Task: estimate the DFT-r2SCAN result for CuAu4Sn (space group Pmmm).
Answer: zz component of the Cu electric-field-gradient tensor in its principal axis system 1.04 ×10²¹ V/m², asymmetry parameter η of the Cu EFG tensor 0.26, modulus of the copper nuclear quadrupole coupling e²Qq/h 5.51 MHz, highest nuclear quadrupole resonance frequency of copper 2.78 MHz, zz component of the Sn electric-field-gradient tensor in its principal axis system -3.35 ×10²¹ V/m² and asymmetry parameter η of the Sn EFG tensor 0.13

Task: estimate the r2SCAN+U result for monoclinic Ca₂YWO₆ (space group C2/m).
Answer: zz component of the Ca electric-field-gradient tensor in its principal axis system -1.86 ×10²¹ V/m², asymmetry parameter η of the Ca EFG tensor 0.59, modulus of the calcium nuclear quadrupole coupling e²Qq/h 1.83 MHz, highest nuclear quadrupole resonance frequency of calcium 0.378 MHz, zz component of the Y electric-field-gradient tensor in its principal axis system 7.14 ×10²¹ V/m² and asymmetry parameter η of the Y EFG tensor 0.67

Q: What does DFT-r2SCAN give for EuHg5 (space group Cmmm)?
A: The zz component of the Eu electric-field-gradient tensor in its principal axis system is -2.72 ×10²¹ V/m², the asymmetry parameter η of the Eu EFG tensor is 0.57, the modulus of the europium nuclear quadrupole coupling e²Qq/h is 59.4 MHz and the highest nuclear quadrupole resonance frequency of europium is 16.9 MHz.

Task: estimate the DFT-r2SCAN result for monoclinic Ba₃Rh₄Zn₂ (space group C2/m).
Answer: zz component of the Zn electric-field-gradient tensor in its principal axis system 8.78 ×10²¹ V/m², asymmetry parameter η of the Zn EFG tensor 0.45, modulus of the zinc nuclear quadrupole coupling e²Qq/h 25.9 MHz and highest nuclear quadrupole resonance frequency of zinc 7.49 MHz

Q: What does r2SCAN+U give for monoclinic Co₂TeO₃ (space group C2/c)?
A: The zz component of the Co electric-field-gradient tensor in its principal axis system is 5.82 ×10²¹ V/m², the asymmetry parameter η of the Co EFG tensor is 0.94, the modulus of the cobalt nuclear quadrupole coupling e²Qq/h is 59.1 MHz, the highest nuclear quadrupole resonance frequency of cobalt is 11.5 MHz, the zz component of the Te electric-field-gradient tensor in its principal axis system is -115 ×10²¹ V/m² and the asymmetry parameter η of the Te EFG tensor is 0.41.

Task: estimate the DFT-r2SCAN result for Nb2Co2Al (space group P4/mbm).
Answer: zz component of the Nb electric-field-gradient tensor in its principal axis system 8.31 ×10²¹ V/m², asymmetry parameter η of the Nb EFG tensor 0.24, modulus of the niobium nuclear quadrupole coupling e²Qq/h 64.3 MHz, highest nuclear quadrupole resonance frequency of niobium 10.7 MHz, zz component of the Co electric-field-gradient tensor in its principal axis system 7.05 ×10²¹ V/m² and asymmetry parameter η of the Co EFG tensor 0.21

Q: What does DFT-r2SCAN give for tetragonal Hf₂TiAlN (space group P4/mmm)?
A: The zz component of the Hf electric-field-gradient tensor in its principal axis system is -33.4 ×10²¹ V/m², the asymmetry parameter η of the Hf EFG tensor is 0.04, the modulus of the hafnium nuclear quadrupole coupling e²Qq/h is 2723 MHz, the highest nuclear quadrupole resonance frequency of hafnium is 583 MHz, the zz component of the Ti electric-field-gradient tensor in its principal axis system is -10.1 ×10²¹ V/m² and the asymmetry parameter η of the Ti EFG tensor is 0.00.

Task: estimate the DFT-r2SCAN result for Ir2In2Ga (space group Immm).
Answer: zz component of the In electric-field-gradient tensor in its principal axis system -7.93 ×10²¹ V/m², asymmetry parameter η of the In EFG tensor 0.57, modulus of the indium nuclear quadrupole coupling e²Qq/h 148 MHz, highest nuclear quadrupole resonance frequency of indium 24.0 MHz, zz component of the Ga electric-field-gradient tensor in its principal axis system 20.4 ×10²¹ V/m² and asymmetry parameter η of the Ga EFG tensor 0.53

Task: estimate the DFT-r2SCAN result for Nb2(PO4)3 (space group C2/c).
Answer: zz component of the Nb electric-field-gradient tensor in its principal axis system 4.15 ×10²¹ V/m², asymmetry parameter η of the Nb EFG tensor 0.03, modulus of the niobium nuclear quadrupole coupling e²Qq/h 32.1 MHz and highest nuclear quadrupole resonance frequency of niobium 5.35 MHz

Q: What does DFT-r2SCAN give for hexagonal ordered Mg₀.₇Zn₀.₃ (space group P6₃mc)?
A: The zz component of the Zn electric-field-gradient tensor in its principal axis system is -0.50 ×10²¹ V/m², the asymmetry parameter η of the Zn EFG tensor is 0.60, the modulus of the zinc nuclear quadrupole coupling e²Qq/h is 1.47 MHz and the highest nuclear quadrupole resonance frequency of zinc is 0.417 MHz.

Task: estimate the DFT-r2SCAN result for rhombohedral Tl₃Al₂F₉ (space group R3̄c).
Answer: zz component of the Tl electric-field-gradient tensor in its principal axis system 3.61 ×10²¹ V/m², asymmetry parameter η of the Tl EFG tensor 0.11, zz component of the Al electric-field-gradient tensor in its principal axis system 0.95 ×10²¹ V/m², asymmetry parameter η of the Al EFG tensor 0.00, modulus of the aluminum nuclear quadrupole coupling e²Qq/h 3.37 MHz and highest nuclear quadrupole resonance frequency of aluminum 1.01 MHz

Q: What does DFT-r2SCAN give for monoclinic ZnVO₃F (space group P2₁/m)?
A: The zz component of the Zn electric-field-gradient tensor in its principal axis system is -5.57 ×10²¹ V/m², the asymmetry parameter η of the Zn EFG tensor is 0.99, the modulus of the zinc nuclear quadrupole coupling e²Qq/h is 16.4 MHz, the highest nuclear quadrupole resonance frequency of zinc is 4.35 MHz, the zz component of the V electric-field-gradient tensor in its principal axis system is 5.03 ×10²¹ V/m² and the asymmetry parameter η of the V EFG tensor is 0.70.